Calculated properties

compound, case, functional, remark, result
Al–H bond cleavage in AlH(N(CH3)3)* to form Al(N(CH3)3)* and H* on Ni(111), -, optB88-vdW//rev-vdW-DF2, this method puts whole depositions too far uphill, reaction energy (each species adsorbed separately) -0.25 eV
reaction MoCp(CO)2* → Mo(CO)2* + (Cp)* on Mo(110), -, RPBE//rev-vdW-DF2, this method puts whole depositions too far uphill, reaction energy (each species adsorbed separately) 0.88 eV
elementary step CHCHCCH* + O* → CHCCHC* + OH* on Ru(10-11), -, RPBE//rev-vdW-DF2, not checked against measurements, reaction energy (each species adsorbed separately) 0.29 eV
the reaction Ti(NH3)CpCl3* → TiCpCl3* + NH3* on N/Ti-terminated TiN(100), -, r²SCAN+rVV10//rev-vdW-DF2, this method puts whole depositions too far uphill, reaction energy (each species adsorbed separately) 0.10 eV
elementary step IrF6* + * → IrF5* + F* on Ir(111), -, optB88-vdW//rev-vdW-DF2, this method puts whole depositions too far uphill, reaction energy (each species adsorbed separately) -0.66 eV
glassy SiO2, "reaction Si-O + H2S → Si-SH + H-O of one molecule with one Si-O bond, at one 1.62 Å bond picked as typical, with the attacked Si bonded to 4 O, and the leaving O to 2 Si at an angle of 128° to the bond", PBE0-D3(BJ) on r²SCAN+rVV10 geometries, the same calculation in r2SCAN+rVV10 missed its lab check on reaction energies; a learned potential made the glass, "reaction energy (from the free gas and the empty glass, negative if favourable) 1.30 eV"
hydroxylated alpha-Al2O3 (0001) surface with 15.3 bridging OH groups per square nanometre, "reaction O-H* + O-Mg(C5H5)* → (O)2Mg* + CpH (later ligand exchange; following O-H* + MgCp2 → O-Mg(C5H5)* + CpH; the grafted Mg is bonded to one O and two OH of the surface), 1.37 nm² cell", HSE06-D3(BJ)//r²SCAN+rVV10, not checked against measurements, "reaction energy (to the separated products) 1.65 eV; reaction energy (to the adsorbed products, before desorption) 0.74 eV; desorption energy of the gaseous product 0.91 eV"
surface reaction CH3O* → HCHO* + H* on the Ni-terminated δ-Ni2Si(100) surface (axes b < a < c), -, RPBE//rev-vdW-DF2, not checked against measurements, reaction energy (each species adsorbed separately) 0.69 eV
elementary step H2O* + F* → HF* + OH* on W(110), -, rev-vdW-DF2, not checked against measurements, reaction energy (each species adsorbed separately) 0.30 eV
*SiI3N(CH3)2 → *N(CH3)2 + *SiI3 on the Si-terminated (112) facet of tetragonal-phase WSi2, -, r²SCAN+rVV10//rev-vdW-DF2, not checked against measurements, reaction energy (each species adsorbed separately) -1.27 eV
reaction AlH2(iPr-amd)* → AlH(iPr-amd)* + H* on Al/Ni-terminated NiAl(110), "iPr-amd: N,N'-diisopropylacetamidinate", rev-vdW-DF2, this method puts whole depositions too far uphill, reaction energy (each species adsorbed separately) -0.17 eV
reaction Rh(CH3C(O)CHC(CH2)O)* → Rh* + CH3C(O)CHC(CH2)O* on Si-terminated MnP-type RhSi(011) (axes b < a < c), -, optB88-vdW//rev-vdW-DF2, this method puts whole depositions too far uphill, reaction energy (each species adsorbed separately) 0.00 eV
dissociation step *CH2CCCH → *CH2CC + *CH on the (211) facet of Rh, -, rev-vdW-DF2, not checked against measurements, reaction energy (each species adsorbed separately) -0.57 eV
CH2OH* decomposition to CH2* and OH* over the N-terminated (10-11) facet of epsilon-TaN, -, optB88-vdW//rev-vdW-DF2, not checked against measurements, reaction energy (each species adsorbed separately) -2.16 eV
"hydroxylated monoclinic ZrO2(001), with 7.5 bridging OH per nm²", "reaction O-H* + HfCp(NMe2)3 → O-Hf(C5H5)(NMe2)2* + HNMe2 (first ligand exchange), 1.07 nm² cell", rev-vdW-DF2//r²SCAN+rVV10, not checked against measurements, "reaction energy (from the separated reactants to the separated products) -1.53 eV; reaction energy (from the separated reactants to the separated products, at the best site found) -1.94 eV; reaction energy (from the separated reactants to the adsorbed products, before desorption) -1.35 eV"
the reaction CH3NH* → CH3N* + H* on Al/Sc-terminated Al3Sc(111), -, RPBE//rev-vdW-DF2, not checked against measurements, reaction energy (each species adsorbed separately) -0.50 eV